DFT results

Q: What does rev-vdW-DF2 give for the reaction AlH2(Cp)* → AlH(Cp)* + H* on Al-terminated Al3Ti(110) (remark: this method puts whole depositions too far uphill)?
A: The reaction energy (each species adsorbed separately) is 0.13 eV.

Task: estimate the r²SCAN+rVV10//rev-vdW-DF2 result for the reaction Ir(cod)* → Ir* + cod* on Ir(211) (cod: 1,5-cyclooctadiene) (remark: this method puts whole depositions too far uphill).
Answer: reaction energy (each species adsorbed separately) 0.09 eV